DFT results

monoclinic TiPN3 (Cc) by r²SCAN -> static k value 11.4
trigonal LiCd2Br2Cl3 (P3m1) by r2SCAN+D4 -> static k value 7.2
monoclinic Li2LaO2(OH) (P2_1/m) by r²SCAN -> static k value 14.7
orthorhombic Zn2(TeO3)Br2 (Pccn) by r2SCAN+rVV10 -> static k value 8.2
LiGaBr4 (Cmcm) by r²SCAN -> static k value 9.1
orthorhombic NaBi3O4Br2 (Amm2) by r²SCAN -> static k value 23.4
triclinic magnesium chlorite (P-1) by r2SCAN+rVV10 -> static k value 5.7
orthorhombic Rb3UTaO7 (Cmcm) by r²SCAN -> static k value 18.0
elpasolite Cs2NaBiF6 by r²SCAN -> static k value 8.7
triclinic PdV2O6 (P-1) by r²SCAN -> static k value 19.0